Simulation summary

- C8H16N6NiO4 in P21/c: r2SCAN+rVV10 density-of-states mass of conduction electrons 21 m0, electron effective density of states (Nc) at 300 K 2.4e+21 cm⁻³, E_CB2 − E_CB1 0.00 eV, effective hole mass for density of states calculations 21 m0, N_V (300 K) 2.5e+21 cm⁻³, VB1–VB2 splitting 0.00 eV
- Sc4Ge2C in I4/mmm: HSE06 hybrid DFT computed band gap 0.0 eV
- HoNiGa2 in Cmcm: r2SCAN meta-GGA PDOS(E_F) of holmium 5d orbitals per eV per atom of Ho 0.55, PDOS(E_F) of nickel 3d orbitals per eV per atom of Ni 0.30, PDOS(E_F) of gallium 4s orbitals per eV per atom of Ga 0.021, PDOS(E_F) of gallium 4p orbitals per eV per atom of Ga 0.24
- Ag4AuGa4 in I4/mmm: r2SCAN meta-GGA free-carrier plasma frequency 6.34 eV, RMS Fermi velocity 9.40 ×10⁵ m/s, ρ·λ 12.1 ×10⁻¹⁶ Ω m², lowest plasma frequency ω_p 5.91 eV, largest principal plasma frequency 7.12 eV, product of resistivity and electron mean free path along the most favourable axis 10.1 ×10⁻¹⁶ Ω m²
- Pt2AuZn8 in Immm: r2SCAN meta-GGA stiffness matrix element C44 52.4 GPa, stiffness matrix element C55 60.8 GPa, stiffness matrix element C66 20.9 GPa
- NiCo2O6 in Cmce: r2SCAN+U+rVV10 antiferromagnetic ordering temperature 19 K, mean-field transition temperature T_MF 65 K, T_CW -82 K, width of the magnon spectrum 32 meV, maximum spin-wave velocity 9.0 km s⁻¹, lowest magnon propagation speed 2.5 km s⁻¹
- NaBi(SeO4)2 in C2/m: r2SCAN shifted to the HSE06 gap+SOC 589 nm refractive index along an indicatrix axis inclined at 12° to a 1.87, refractive index n_b at 589 nm 1.87, index of refraction at 589 nm for light polarized 12° from the c-axis 1.92
- ZrTaCr in Imma: r2SCAN meta-GGA Zr 4d electron count per atom (filled states) 3.0, mean energy of the filled zirconium 4d states measured from the Fermi level -1.36 eV, Ta 5d electron count per atom (filled states) 4.1, mean energy of the filled tantalum 5d states measured from the Fermi level -1.68 eV, Cr 3d electron count per atom (filled states) 5.0, mean energy of the filled chromium 3d states measured from the Fermi level -1.84 eV
- Li2Au in Pnma: r2SCAN meta-GGA average QTAIM atomic volume of Li 3.6 Å³, average QTAIM atomic volume of Au 39.1 Å³
- Cu14ZnAl in Amm2: r2SCAN meta-GGA PDOS(E_F) of copper 3d orbitals per eV per atom of Cu 0.10, PDOS(E_F) of zinc 3d orbitals per eV per atom of Zn 0.010, PDOS(E_F) of aluminum 3p orbitals per eV per atom of Al 0.49
- La7Bi in Fm-3m: r2SCAN meta-GGA DOS at the Fermi level 0.98 per eV per atom
- CaMgSnAs2 in Cmc21: r2SCAN+rVV10 average Bader charge of Ca 1.45 e, average Bader charge of Mg 1.60 e, average Bader charge of Sn 0.40 e, average Bader charge of As -1.73 e
- BiPdIn2S6 in P21/m: r2SCAN+rVV10 Bi 6s electron count per atom (filled states) 1.9, mean energy of the filled bismuth 6s states measured from the Fermi level -10.31 eV, Bi 6p electron count per atom (filled states) 2.2, Pd 4d electron count per atom (filled states) 8.7, mean energy of the filled palladium 4d states measured from the Fermi level -3.51 eV, In 5s electron count per atom (filled states) 0.9
- MnFeRuGa in Cm: r2SCAN meta-GGA worst-axis ρ_0λ 82.9 ×10⁻¹⁶ Ω m²
- Tl2BaUCl8 in Pmmm: r2SCAN+rVV10 mean atomic volume 30 A^3/atom
- SrNi6Ga12 in R-3m: r2SCAN meta-GGA R(450 nm) 58 %, R(550 nm) 58 %, R(633 nm) 62 %, R(650 nm) 63 %
- PtInGa in P-62m: r2SCAN meta-GGA Ga 4s electron count per atom (filled states) 1.2, mean energy of the filled gallium 4s states measured from the Fermi level -6.58 eV, Ga 4p electron count per atom (filled states) 2.0, mean energy of the filled gallium 4p states measured from the Fermi level -4.32 eV
- AgMgF3 in Pnma: r2SCAN meta-GGA mean atomic volume 12 A^3/atom
- Y2Ir3ZnGe4 in P-4m2: r2SCAN meta-GGA color coordinate L* 73, colour parameter a* 5, b* value 8, C*_ab 10
- La2Cu5Ge3 in Ibam: r2SCAN meta-GGA ΔE_f -0.5 eV/atom
- K4TlNp3O12 in Im-3m: r2SCAN+U mean atomic volume 16 A^3/atom
- TlAgMg2F6 in Fm-3m: r2SCAN shifted to the HSE06 gap n_∞ 1.69, electronic contribution to the dielectric constant 2.87, n at 589 nm 1.72, V_d 36, absorption threshold for vertical transitions at α = 1 μm⁻¹ 5.13 eV, computed absorption edge offset above E_g 1.13 eV
- Ta2Ga3 in C2/m: r2SCAN meta-GGA avg. Im ε_inter for λ from 800 to 2500 nm 28
- MnIn2SnO6 in R3: r2SCAN+U shifted to the HSE06 gap computed absorption edge offset above E_g 1.27 eV, absorption threshold for vertical transitions at α = 10 μm⁻¹ 4.14 eV, 589 nm absorption coefficient due to k-conserving transitions 0.39 per μm, maximum theoretical PV efficiency for a 0.5-micrometer-thick absorber (direct absorption only) 10.3 %